orthorhombic Y<sub>2</sub>BaTe<sub>4</sub> (#62), yttrium self-interstitial (Y<sub>i</sub>); r2SCAN+rVV10 with HSE06 band edges; N<sub>unpaired</sub> (q = +3) 0.00; N<sub>unpaired</sub> (q = +2) 1; N<sub>unpaired</sub> (q = +1) 2
trigonal GaZn<sub>6</sub>Ca<sub>2</sub>(10-10) surface (#164), top layer Zn, then Ca; DFT (r2SCAN); surface energy σ 0.75 J m⁻²
Sm(NH2SO3)3·2H2O (P-1), (01-1) surface, ending in O (out of HO) over H, H (out of HO) and O, from the bulk band edges; hybrid DFT (HSE06) (remark: 4f levels left out); electron affinity (EA) 1.42 eV
DyPS4 (I41/acd, no. 142), substitutional nitrogen impurity at the sulfur site (NS), 32g (0.07, 0.0, 0.84), in the defect's most favourable growth limit; r2SCAN with HSE06 band edges; midgap formation energy 1.50 eV
orthorhombic CoBaOS(010) surface (#63), top layer S, then Ba, from the bulk band edges; hybrid DFT (HSE06); VBM depth below vacuum 5.97 eV
2H-WSe2 (P63/mmc), interstitial As, in the growth that favours it most; r2SCAN+rVV10 with HSE06 band edges (remark: further charges may be stable); midgap formation energy 3.93 eV
hexagonal ordered LaNiSb<sub>0.5</sub>As<sub>0.5</sub>(0001) surface (#187), top layer NiSb, then La; DFT (r2SCAN); WF 5.10 eV
orthorhombic magnesium orthogermanate (Mg<sub>2</sub>GeO<sub>4</sub>) (#74), oxygen vacancy defect (Vac<sub>O</sub>), Wyckoff site 8i, x = 0.22, y = 0.25, z = 0.0; hybrid DFT (HSE06) (remark: further charges may be stable); trap level E<sub>t</sub> − E<sub>v</sub> (0/2+) 3.23 eV; trap depth E<sub>c</sub> − E<sub>t</sub> (0/2+) 1.70 eV
cubic barium fluoride (#225), fluorine vacancy defect (Vac<sub>F</sub>); r2SCAN with HSE06 band edges; N<sub>unpaired</sub> (q = +1) 0.00; N<sub>unpaired</sub> (q = 0) 1; N<sub>unpaired</sub> (q = -1) 0.00
triclinic TaBi<sub>3</sub>O<sub>7</sub> (#2), oxygen vacancy defect (Vac<sub>O</sub>), Wyckoff site 2i, x = 0.47, y = 0.38, z = 0.69; hybrid DFT (HSE06) (remark: further charges may be stable); trap level E<sub>t</sub> − E<sub>v</sub> (0/2+) 2.28 eV; trap depth E<sub>c</sub> − E<sub>t</sub> (0/2+) 1.45 eV; trap level E<sub>t</sub> − E<sub>v</sub> (2-/0) 2.81 eV; trap depth E<sub>c</sub> − E<sub>t</sub> (2-/0) 0.92 eV
Bi2NiGaO6 (R3), (0001) surface, ending in Ni over 3 O, from the bulk band edges; DFT (r2SCAN); electron affinity (EA) 4.86 eV
monoclinic rubidium dihydrogen phosphite (RbH<sub>2</sub>PO<sub>3</sub>) (#14), (100) slab, top layer H, then HO, P (out of RbPO), a half layer of O, RbO (out of RbPO), H and O; DFT (r2SCAN); energy of occupied surface states above the valence band maximum 0.12 eV; directionally averaged tensile surface stress 0.2 N/m
LaY7O12 (I212121), (011) surface, ending in O over YO, from the bulk band edges; DFT (r2SCAN); VBM depth below vacuum 4.87 eV
tetragonal AuCu<sub>3</sub>Ba<sub>2</sub>Sb<sub>4</sub>(001) surface (#115), top layer Ba, then Sb; DFT (r2SCAN); WF 2.06 eV
monoclinic Ga<sub>3</sub>Cu<sub>3</sub>Te<sub>4</sub>Se<sub>2</sub> (#5), cobalt substitutional on copper (Co<sub>Cu</sub>), 4c site (0.13, 0.51, 0.38), most favorable growth conditions for this defect; r2SCAN+rVV10 with HSE06 band edges (remark: further charges may be stable); midgap formation energy 0.43 eV
zinc aluminate spinel(111) surface (#227), top layer a half layer of Al, then Zn, from the bulk band edges; hybrid DFT (HSE06); VBM depth below vacuum 5.42 eV
CdSiAsP (I212121), Ce on Cd's site, in the growth that favours it most; r2SCAN with HSE06 band edges; midgap formation energy 1.99 eV
quartz (silica) (#154), carbon–copper complex (C<sub>Si</sub>–Cu<sub>i</sub>); hybrid DFT (HSE06) (remark: C_Si–Cu_i can rearrange into a lower defect); association energy for Fermi energy at the valence band edge (energy cost of separating the pair) -0.06 eV; association energy for Fermi energy at mid-gap (energy cost of separating the pair) 0.26 eV; association energy for neutral pair from neutral constituents (energy cost of separating the pair) 1.79 eV
orthorhombic NiO<sub>4</sub>F<sub>2</sub>(010) surface (#29), top layer a half layer of O, then O, F, Ni, O, OF, OF, O, Ni, F, O, 2 O and O; r2SCAN+rVV10; m<sub>loc</sub> of the uppermost O sites 0.58 μB; m<sub>loc</sub> of the uppermost Ni sites 1.39 μB
monoclinic Ge<sub>2</sub>P<sub>2</sub>S<sub>6</sub> (#7), oxygen substitutional on sulfur (O<sub>S</sub>), site 2a: 0.2 0.07 0.34; r2SCAN+rVV10 with HSE06 band edges; trap level E<sub>t</sub> − E<sub>v</sub> (0/2+) 0.41 eV; trap depth E<sub>c</sub> − E<sub>t</sub> (0/2+) 2.48 eV; trap level E<sub>t</sub> − E<sub>v</sub> (2-/0) 2.19 eV; trap depth E<sub>c</sub> − E<sub>t</sub> (2-/0) 0.70 eV
Sc2MgGa2 (P4/mbm), (100) surface, ending in Ga over Sc; DFT (r2SCAN); WF 3.90 eV
Ge2Sb2Se5 (P-3m1), (01-13) surface, ending in GeSbSe2 over Se, from the bulk band edges; r2SCAN+rVV10; electron affinity (EA) 4.11 eV
tetragonal PdCoTi<sub>2</sub>(102) surface (#123), top layer PdCoTi2, then PdCoTi2; DFT (r2SCAN); out-of-plane displacement of outer titanium atoms (positive away from the slab centre) 0.05 Å; out-of-plane displacement of outer palladium atoms (positive away from the slab centre) -0.13 Å; out-of-plane displacement of outer cobalt atoms (positive away from the slab centre) -0.31 Å
antifluorite sodium selenide (#225), magnesium substitutional on sodium (Mg<sub>Na</sub>); hybrid DFT (HSE06); trap level E<sub>t</sub> − E<sub>v</sub> (0/+) 2.96 eV; trap depth E<sub>c</sub> − E<sub>t</sub> (0/+) 0.09 eV